First-principles data

According to PBEsol+DMFT, CoRh₄Ru₃ in Amm2 has a largest lasting moment of a d shell in the paramagnet of 0.618 μB, a largest instantaneous moment of a d shell of 1.671 μB and a mass enhancement of the quasiparticles of 1.387. According to PBEsol+DMFT, GaFe₆Si in P6̄m2 has a largest lasting moment of a d shell in the paramagnet of 1.484 μB, a largest instantaneous moment of a d shell of 2.195 μB and a mass enhancement of the quasiparticles of 3.707. At the PBEsol+DMFT level, La3CoGa5 in P-62m shows a largest lasting moment of a d shell in the paramagnet of 0.218 μB, a largest instantaneous moment of a d shell of 1.477 μB and a mass enhancement of the quasiparticles of 1.135. At the PBEsol+DMFT level, MnHf₄ in Ibam (-1% biaxial strain parallel to (001)) shows a largest lasting moment of a d shell in the paramagnet of 0.493 μB, a largest instantaneous moment of a d shell of 2.009 μB and a mass enhancement of the quasiparticles of 1.184. According to PBEsol+DMFT, CsRhS2 in R3m has a largest lasting moment of a d shell in the paramagnet of 0.020 μB and a largest instantaneous moment of a d shell of 1.169 μB. According to PBEsol+DMFT, TiHfCl₆ in Fm3̄m has a largest lasting moment of a d shell in the paramagnet of 1.922 μB and a largest instantaneous moment of a d shell of 2.076 μB. At the PBEsol+DMFT level, PdMnCo₂ in P4/nmm shows a largest lasting moment of a d shell in the paramagnet of 2.877 μB and a largest instantaneous moment of a d shell of 3.219 μB. According to PBEsol+DMFT, CuPt₄CoRu₂ in P4/mmm (-1% biaxial strain parallel to (001)) has a largest lasting moment of a d shell in the paramagnet of 1.247 μB, a largest instantaneous moment of a d shell of 1.798 μB and a mass enhancement of the quasiparticles of 1.989. According to PBEsol+DMFT, MoSiO₂ in P3m1 has a largest lasting moment of a d shell in the paramagnet of 0.102 μB, a largest instantaneous moment of a d shell of 1.624 μB and a mass enhancement of the quasiparticles of 1.105. At the PBEsol+DMFT level, GaFe in Pm3̄m shows a largest lasting moment of a d shell in the paramagnet of 0.937 μB, a largest instantaneous moment of a d shell of 1.934 μB and a mass enhancement of the quasiparticles of 2.110. At the PBEsol+DMFT level, PtCo3Ni in R3m shows a largest lasting moment of a d shell in the paramagnet of 1.031 μB, a largest instantaneous moment of a d shell of 1.710 μB and a mass enhancement of the quasiparticles of 2.455. According to PBEsol+DMFT, MoNi₂Te₆ in C2/m (remark: not the ground state; doubtful: the cells may differ in a second way, such as a distortion that only some of them made, so their differences needn't come from the stated change) has a largest lasting moment of a d shell in the paramagnet of 1.540 μB. According to PBEsol+DMFT, HfNi8 in I4/mmm has a largest lasting moment of a d shell in the paramagnet of 0.199 μB, a largest instantaneous moment of a d shell of 1.029 μB and a mass enhancement of the quasiparticles of 1.850. According to PBEsol+DMFT, InNi₂Pd in P4/mmm (+2% biaxial strain parallel to (001)) has a largest lasting moment of a d shell in the paramagnet of 0.307 μB, a largest instantaneous moment of a d shell of 1.008 μB and a mass enhancement of the quasiparticles of 2.213. According to PBEsol+DMFT, Mn₃Ge in P6₃/mmc has a largest lasting moment of a d shell in the paramagnet of 1.563 μB, a largest instantaneous moment of a d shell of 2.434 μB and a mass enhancement of the quasiparticles of 3.690. According to PBEsol+DMFT, V2PSe2 in R-3m has a largest lasting moment of a d shell in the paramagnet of 0.501 μB, a largest instantaneous moment of a d shell of 1.926 μB and a mass enhancement of the quasiparticles of 1.498.